PBEsol ΔSCF on r²SCAN+rVV10 geometries run on clean monoclinic HfO2(001) slab, Al atom (bonded to 3 C, and to O of the surface) of intact adsorbed AlMe3, coverage 0.95 × 10¹⁴ cm⁻² (remark: not checked against measurements; the surface is metastable, as it has a lower form; at best metastable, as a reacted form is lower) finished: core-level Al 2p3/2 binding-energy shift (relative to Al bonded to 3 C in gaseous AlMe3) = -1.21 eV
harmonic transition-state theory on optB88-vdW//rev-vdW-DF2 run on CH2CH(CH2)NH(a) → CH2CH(CH2)N(a) + H(a) on the Al-terminated (100) face of NiAl (remark: the same calculation in rev-vdW-DF2 missed its lab check on barriers) finished: log10 of the forward rate constant in s⁻¹ (200 °C) = -2.7, log10 of the forward rate constant in s⁻¹ (300 °C) = 0.1, log10 of the forward rate constant in s⁻¹ (400 °C) = 2.2, log10 of the backward rate constant in s⁻¹ (300 °C, per site at unit coverages) = 0.3
r²SCAN + Landauer transport run on Co-on-Ru substitutional defect at a CsCl-type RuAl Σ5 (210)[001] symmetric tilt CSL boundary, solute coverage 2.51 atoms/nm² (remark: this method missed its lab check on pure metals' clean boundaries; the functionals differ widely on the added resistance; what a magnetic solute adds depends strongly on the functional; may not be converged; its magnetic state is unsure) finished: specific resistance added to the clean boundary's = 0.35 fΩ m², specific resistance = 2.15 fΩ m², mean electron reflection probability = 74.3 %, Landauer conductance per area = 0.3446 ×10¹⁵ S/m²
rev-vdW-DF2 run on Pd_4 cluster supported on bare rutile TiO2(110), lowest total energy among the structures sampled, no cluster-surface reaction (remark: the same calculation in r2SCAN+rVV10 missed its lab check; depends on the slab's thickness) finished: binding energy per atom against isolated adatoms (positive if bound) = 0.83 eV, energy to detach one atom as an isolated adatom = 1.54 eV, energy per atom relative to the bulk metal = 1.52 eV, binding energy per atom against free atoms (positive if bound) = 2.51 eV, energy to split into adsorbed clusters of 2 and 2 atoms = 1.93 eV
r²SCAN+rVV10 run on Ba-doped rock-salt MgO (4 Ba replacing Mg in 16 formula units), SQS, no configurational averaging, zero stress, space group: P1 (remark: not checked against measurements; the rock-salt cell is probably only metastable; the rock-salt cell is partly reconstructed) finished: largest displacement of Ba from its ideal site = 0.86 Å
DD-PBE0 on HSE06 geometries run on wurtzite GaN (P63mc), Cd on Ga's site next to Zn on Ga's site, charge 0, spin 1, about C1 symmetry, nucleus: Cd with 4 N at 2.12 to 2.23 Å, part of the defect, 2.17 Å from the atom with the most spin (remark: the isotropic part lacks core polarization) finished: isotropic ¹¹¹Cd hyperfine coupling a = 329 MHz, axial ¹¹¹Cd hyperfine coupling b (A∥ = a + 2b) = 18.1 MHz
PBEsol + Landauer transport run on substitutional Mn (Ni site) at the (111) twin boundary of NiSi in the MnP structure, solute coverage 2.63 atoms/nm² (remark: the same calculation in r2SCAN missed its lab check on pure metals' clean boundaries; what a magnetic solute adds depends strongly on the functional; may not be converged) finished: specific resistance of one spin channel alone (spin up) = 3.15 fΩ m², specific resistance of one spin channel alone (spin down) = 3.89 fΩ m²
RPBE//rev-vdW-DF2 run on atomic Al adsorbed on Al-terminated γ-TiAl(110) precovered with 15.3 Al per nm², 1.37 nm² cell (remark: the same calculation in rev-vdW-DF2 missed its lab check on clean surfaces) finished: formation energy (against Al(s)) = -0.04 eV, change in adsorption energy from the clean surface (positive if weaker) = -0.33 eV